the reaction SiHF2* → SiF2* + H* on Si-terminated TaSi2(10-12) by r2SCAN+rVV10//rev-vdW-DF2 (remark: the same calculation in rev-vdW-DF2 missed its lab check) -> activation barrier from the adsorbed reactant 0.30 eV
the reaction Mo(PF3)6* → Mo(PF3)5* + PF3* on Si-terminated Mo3Si(110) by optB88-vdW//rev-vdW-DF2 (remark: the same calculation in rev-vdW-DF2 missed its lab check) -> activation barrier from the adsorbed reactant 1.25 eV, energy of the transition state relative to the gas-phase reactant 0.55 eV
the reaction CH2NH* → CH2N* + H* on Al/Sc-terminated Al3Sc(111) by rev-vdW-DF2 (remark: this method missed its lab check) -> activation barrier from the adsorbed reactant 1.38 eV, energy of the transition state relative to the gas-phase reactant -0.72 eV
the reaction cyclo[C(C)CCHC(CC)CHCH]* → CCHC(CC)CHCHCC* on Ru(0001) by RPBE//rev-vdW-DF2 -> activation barrier from the adsorbed reactant 0.83 eV
the reaction H2O* → OH* + H* on Al-terminated γ-TiAl(110) by RPBE//rev-vdW-DF2 -> activation barrier from the adsorbed reactant 0.48 eV, energy of the transition state relative to the gas-phase reactant 0.22 eV
Ta(NH₃)I₅(ads) → Ta(NH₂)I₅(ads) + H(ads) on ε-TaN(101̄1) (N termination) by r2SCAN+rVV10//rev-vdW-DF2 (remark: the same calculation in rev-vdW-DF2 missed its lab check; further bonds break past the saddle) -> activation barrier from the adsorbed reactant 0.33 eV
elementary step *H₂O → *OH + *H on the Ni/Si-terminated (010) facet of NiSi in the cell setting with b < a < c by r2SCAN+rVV10//rev-vdW-DF2 (remark: the same calculation in rev-vdW-DF2 missed its lab check) -> activation barrier from the adsorbed reactant 0.11 eV, energy of the transition state relative to the gas-phase reactant -0.66 eV
reaction MoCp2* → Mo(cyclo[CCHCHCHCH])(Cp)* + H* on Mo(110) by rev-vdW-DF2 (remark: this method missed its lab check) -> activation barrier from the adsorbed reactant 0.83 eV
the reaction IrCp(CO)* → Ir(CO)* + (Cp)* on Si-terminated IrSi(011) (axes b < a < c) by r2SCAN+rVV10//rev-vdW-DF2 (remark: the same calculation in rev-vdW-DF2 missed its lab check) -> activation barrier from the adsorbed reactant 0.23 eV
reaction Ti(N(CH3)2)N* → Ti(N(CH3)2)* + N* on N/Ti-terminated TiN(100) by RPBE//rev-vdW-DF2 -> activation barrier from the adsorbed reactant 3.34 eV
reaction Mo((CH3)3CNH)((CH3)3CN)(NH2)* → Mo((CH3)3CN)(NH2)* + (CH3)3CNH* on Mo/N-terminated β-Mo2N(001) by optB88-vdW//rev-vdW-DF2 (remark: the same calculation in rev-vdW-DF2 missed its lab check; the program warned about an electronic state) -> activation barrier from the adsorbed reactant 0.56 eV
surface dissociation step C₂H₅* + * → CH₃CH* + H* on Co/Si-terminated CoSi(100) by r2SCAN+rVV10//rev-vdW-DF2 (remark: the same calculation in rev-vdW-DF2 missed its lab check; the slab's lower magnetic state isn't used) -> activation barrier from the adsorbed reactant 0.51 eV